Calculated properties

1. GeS2 in P4_2/nmc, No. 137, (001) in-plane biaxial strain of -4.5%, no out-of-plane cell relaxation: PBE+D3(BJ) static k value 10
2. ordered SnS1.5Se0.5 in Cm, No. 8, (100) in-plane biaxial strain of +1.5%: PBE+D3(BJ) (remark: doubtful) static k value 18
3. ordered Sc0.5Al0.5N in P3m1, No. 156: r2SCAN static k value 11
4. hexagonal LiO, (0001) in-plane biaxial strain of -0.75%: PBEsol static k value 9
5. KLi2BN2 in I4/mmm, No. 139, (110) in-plane biaxial strain of +0.5%: LDA static k value 11
6. ordered Mg0.5Cd0.5S0.5Se0.5 in P3m1, No. 156: PBE static k value 9
7. Li2TaSbO6 in R3, No. 146, at a pressure of 12 GPa: PBE static k value 20
8. t-ZrO2, at a pressure of 3 GPa: LDA static k value 36 [measured: ZrO2 (tetragonal, P42/nmc) at ambient pressure: static permittivity = 26 (ceramic, 298 K, at 100 kHz)]
9. rutile-type SiO2: PBEsol static k value 11 [measured: SiO2 (amorphous): static permittivity = 3.9 (298 K)]
10. NaNbO3 in R3c, No. 161: PBE static k value 40 [measured: NaNbO3 (Pbcm): static permittivity = 600 (single crystal)]
11. PbSb2O6 in P-31m, No. 162, (10-10) in-plane biaxial strain of +2.4%: r2SCAN static k value 21
12. 1T-SnSe2 in P-3m1, -1.5% biaxial strain in the (0001) plane: PBE+D3(BJ) (remark: doubtful) static k value 20 [measured: unstrained SnSe2 (P-3m1): static permittivity = 10 (along c, infrared reflectivity)]